the reaction Si3H8* + Cl* → SiH3SiH2SiH2* + HCl* on Si-terminated Mo3Si(110) precovered with 8.9 Cl per nm², 1.35 nm² cell; rev-vdW-DF2 (remark: not checked against measurements; the layer rearranges into a higher form than its reference, and a lower one may exist; the surface itself rearranges; an adsorbed state may be short-lived); ΔE of reaction with adsorbates at infinite separation: 0.13 eV
cubic diamond (C), complex formed by substitutional O and substitutional B (O_C–B_C), charge 0, spin 1/2, about Cs symmetry, nucleus: C with 3 C at 1.48 Å, with the most spin; DFT-HSE06; A_iso(¹³C): 157 MHz; anisotropic ¹³C HFC A_aniso (A∥ = A_iso + 2A_aniso): 79.4 MHz; spin density integrated over the atom's Voronoi cell: 0.678 electrons; spin-up minus spin-down s occupation in the atom's PAW sphere: 0.036 electrons; local p-channel spin population (PAW-sphere projection): 0.434 electrons
the reaction SiHCl3* → SiHCl2* + Cl* on Co/Si-terminated CoSi(100) precovered with 20.5 Co per nm², 1.17 nm² cell; rev-vdW-DF2 (remark: not checked against measurements; it may split as it lands; an adsorbed state may be short-lived); ΔE of reaction with adsorbates at infinite separation: -2.39 eV
Y,W co-doped antipolar orthorhombic Pbca ZrO2 with 6.25% Y and 3.12% W on the cation sites, zero stress, one Zr29Y2WO64 special quasirandom structure (SQS); HSE06 on r2SCAN+rVV10 geometries (remark: not checked against measurements); highest occupied state relative to that of the ferroelectric Pca2_1 phase (anion alignment): -0.13 eV; conduction-band offset relative to the polar Pca21 phase (anion-aligned): -0.07 eV